{"formula": "gas-phase dissociative ionization e⁻ + WO2H(OiPr) → WO2(OiPr)⁺ + H + 2 e⁻", "xc": "ωB97M-V//ωB97X-D3(BJ)", "remark": "not checked against measurements", "thermochemical threshold E_th(0 K) [eV]": 12.09}
{"formula": "electron-impact ion-pair formation from gas-phase HfCl(OH) yielding HfCl⁺ and OH⁻", "xc": "ωB97M-V//ωB97X-D3(BJ)", "remark": "not checked against measurements; the spin-orbit correction may lower a closed shell slightly too much; spin-contaminated", "thermochemical threshold E_th(0 K) [eV]": 11.04}
{"formula": "gas-phase dissociative ionization e⁻ + Ni(CNMe) → Ni⁺ + CNMe + 2 e⁻", "case": "CNMe: methyl isocyanide", "xc": "CCSD(T)//ωB97X-D3(BJ)", "remark": "not checked against measurements; a large triples correction", "thermochemical threshold E_th(0 K) [eV]": 9.59}
{"formula": "gas-phase dissociative electron attachment e⁻ + Ge(CH2SiMe3)Cl3 → GeCl3 + CH2SiMe3⁻", "xc": "PBE0-D3(BJ)//ωB97X-D3(BJ)", "remark": "not checked against measurements", "thermochemical threshold E_th(0 K) [eV]": 2.61}
{"formula": "the gas-phase dissociative ionization e⁻ + W(NtBu)(NMe2) → W(NtBu)⁺ + NMe2 + 2 e⁻", "xc": "PBE0-D3(BJ)//ωB97X-D3(BJ)", "remark": "not checked against measurements; a ground state's spin is unsure", "thermochemical threshold E_th(0 K) [eV]": 9.92}
{"formula": "the gas-phase dissociative electron attachment e⁻ + SnMe(vinyl) → Sn(vinyl)⁻ + CH3", "xc": "ωB97M-V//ωB97X-D3(BJ)", "remark": "not checked against measurements", "thermochemical threshold E_th(0 K) [eV]": 1.40}
{"formula": "dissociative ionization of gaseous P(OH)₃ to P(OH)₂⁺ + OH + 2e⁻ by electron impact", "xc": "r2SCAN-D4//ωB97X-D3(BJ)", "remark": "not checked against measurements", "thermochemical threshold E_th(0 K) [eV]": 11.57}
{"formula": "gas-phase dissociative ionization e⁻ + SiI(OMe) → SiI + OCH3⁺ (rearranged) + 2 e⁻", "xc": "ωB97M-V//ωB97X-D3(BJ)", "remark": "not checked against measurements", "thermochemical threshold E_th(0 K) [eV]": 11.88}
{"formula": "gas-phase dissociative electron attachment e⁻ + tBuF → tBu + F⁻", "case": "parent molecule: tert-butyl fluoride", "xc": "PBE0-D3(BJ)//ωB97X-D3(BJ)", "remark": "not checked against measurements", "thermochemical threshold E_th(0 K) [eV]": 1.53}
{"formula": "gas-phase dissociative ionization e⁻ + HfCp(OH)3 → Hf(OH)3 + Cp⁺ + 2 e⁻", "xc": "B2GP-PLYP-D3(BJ)//ωB97X-D3(BJ)", "remark": "not checked against measurements", "thermochemical threshold E_th(0 K) [eV]": 12.43}
{"formula": "gas-phase dissociative electron attachment e⁻ + Rh(chd) → Rh⁻ + chd", "case": "chd: 1,3-cyclohexadiene", "xc": "r2SCAN-D4//ωB97X-D3(BJ)", "remark": "not checked against measurements; an atom's spin-orbit lowering may be too small", "thermochemical threshold E_th(0 K) [eV]": 1.18}
{"formula": "gas-phase ion-pair formation e⁻ + GeMeCl2 → GeMeCl⁺ + Cl⁻ + e⁻", "xc": "ωB97M-V//ωB97X-D3(BJ)", "remark": "not checked against measurements", "thermochemical threshold E_th(0 K) [eV]": 7.77}